Computed values

V2PdTe6 (#12) by optPBE-vdW (remark: doubtful: it includes the strain energy of another functional's geometry) -> energy of formation -0.28 eV/atom
Pb4CdSe5 (#139) by HSE06 -> energy of formation -0.59 eV/atom
AgCu3 (#25) by PBEsol -> energy of formation 0.10 eV/atom
CuCo4Ti (#216) by SevenNet-l3i5 (machine-learned potential) -> energy of formation -0.13 eV/atom
Sn2Fe3 (#166) by MS0 (remark: doubtful: it includes the strain energy of another functional's geometry) -> energy of formation -0.07 eV/atom
Zn2Mg2S3Se (#12) by LDA (remark: doubtful: it includes the strain energy of another functional's geometry) -> energy of formation -1.15 eV/atom
CsHI2 (#140) by LDA -> energy of formation -1.11 eV/atom
HfSn2O4 (#135) by MACE-MPA-0 (machine-learned potential) -> energy of formation -2.37 eV/atom
Sn3MgC (#221) by MS-PBEl -> energy of formation 0.75 eV/atom
BiLaH2I4 (#12) by PET-OMat-S+D3(BJ) (machine-learned potential) -> energy of formation -0.96 eV/atom
MgS (magnesium sulfide) (#216) by r2SCAN -> energy of formation -1.66 eV/atom; vs lab value: MgS (Fm-3m): formation enthalpy -346 kJ/mol (298.15 K)
Zn2Al2SiGeO8F2 (C2) by PBEsol -> energy of formation -2.42 eV/atom
InHf4C3 (#194) by PBEsol -> energy of formation -0.90 eV/atom
Fe4CoPd3 (P4/mmm) by HSE06 (remark: doubtful: it relaxed to a cell whose proportions differ from the given one's by over 8%) -> energy of formation -0.36 eV/atom
Pd3Co2In2 (C2/m) by LDA (remark: doubtful: it includes the strain energy of another functional's geometry) -> energy of formation -0.15 eV/atom
Mo2Co4PtGeSi4 (I4mm) by MACE-MPA-0 (machine-learned potential) -> energy of formation -0.34 eV/atom
MoTiAs (#189) by MS-B86bl (remark: doubtful: it includes the strain energy of another functional's geometry) -> energy of formation -0.67 eV/atom
Cd3Sn2S3Te2 (R3m) by BEEF-vdW (remark: doubtful: it includes the strain energy of another functional's geometry) -> energy of formation -0.37 eV/atom
PtAgCuAl5 (P3m1) by WC (remark: doubtful: it includes the strain energy of another functional's geometry) -> energy of formation -0.33 eV/atom
Sn5AuSc (#123) by PBEsol -> energy of formation -0.18 eV/atom
W6Ti7O30 (#143) by PBEsol -> energy of formation -2.59 eV/atom
In6Sn3Te11Se (#8) by LDA (remark: doubtful: it includes the strain energy of another functional's geometry) -> energy of formation -0.28 eV/atom
RuNi7Ge4 (P-3m1) by PBEsol -> energy of formation -0.31 eV/atom
ZrSeTe (#156) by PET-MAD-S 1.6 (machine-learned potential) (remark: doubtful: it includes the strain energy of another functional's geometry) -> energy of formation -1.32 eV/atom
Cu4MgHgSn2Se4Te4 (Amm2) by PBEsol -> energy of formation -0.27 eV/atom
CuBaSO6 (#149) by revTPSS (remark: doubtful: it includes the strain energy of another functional's geometry) -> energy of formation -1.17 eV/atom
SnVTiS6 (#146) by r2SCAN+rVV10 -> energy of formation -0.98 eV/atom
GaBSi4As2 (#82) by WC (remark: doubtful: it includes the strain energy of another functional's geometry) -> energy of formation 0.05 eV/atom
TiCaGe2O7 (#5) by PBEsol -> energy of formation -2.44 eV/atom
In2Cu2SSe3 (#1) by PET-OMat-S+D3(BJ) (machine-learned potential) -> energy of formation -0.42 eV/atom
Au2Co5FeN2 (#139) by PET-OMat-S (machine-learned potential) -> energy of formation -0.03 eV/atom
In2Sc6CN (#123) by WC (remark: doubtful: it includes the strain energy of another functional's geometry) -> energy of formation -0.99 eV/atom